DFT-LDA predicts that AlAsO4 (C2221, orthorhombic) (-3% biaxial strain parallel to (001)) has a mean electron effective mass of 0.59 electron masses.

rev-vdW-DF2 gives CuO (Cmce, orthorhombic) a density of states within about 0.2 eV of the Fermi level of 0.764 states/eV per atom.

HSE predicts that GaAl2Sb3 (P63mc, hexagonal) has a volume of 29.2 Å³ per atom.

GGA-PBEsol gives L10 AuCu (-3% biaxial strain parallel to (100)) (remark: doubtful) an energy relative to the unstrained cell of 9.452 meV/atom.

rigid-ion Morse (force field) predicts that Ba4Zr3TiO12 (P4/mmm, tetragonal) has a volume of 14.3 Å³ per atom.

r²SCAN gives Li2Al2SeTe3 (C2, monoclinic) a mean distance from the Li site to its 4 nearest neighbours of 2.724 Å.

rVV10 predicts that MnGeTe4 (C2/m, monoclinic) has a calculated band gap of 0.00 eV.

rVV10 gives Cr2OTeCl2 (Pmmn, orthorhombic) (under 1 GPa pressure) a volume of 19.9 Å³ per atom.